Q: What does ωB97X-D3(BJ) give for the product complex (PC) for the ligand exchange NiCl2(g) + Al(C2H5)3(g) → Ni(C2H5)Cl(g) + Al(C2H5)2Cl(g) (spin triplet)?
A: The Ni-Cl internuclear distance for the bond broken in going from reactants to products is 2.29 Å, the Ni-Cl Mayer bond order (bond broken by the reaction) is 0.56, the Al-C internuclear distance for the bond broken in going from reactants to products is 4.27 Å, the Al-C Mayer bond order (bond broken by the reaction) is 0.00, the r_Ni–C (bond formed during the reaction) is 1.95 Å and the Mayer bond order of the Ni–C bond formed in the reaction is 1.00.